We ran DFT (r2SCAN) on orthorhombic SrMg4Ni (space group Pmma) and found that its volume is 23.9 Å^3/atom.

When rhombohedral Hg5Te4Se (space group R3m) is calculated with r2SCAN+rVV10, the visible light transmittance of a film 10 nm thick is 37 %, the negative of the ratio of the real to the imaginary part of the permittivity at 633 nm is 0.00, the spectral reflectance at 633 nm is 40 %, the reflectance difference between polarizations at 633 nm is 1 points and the red-green coordinate a* minus yellow-blue coordinate b* is -6.2.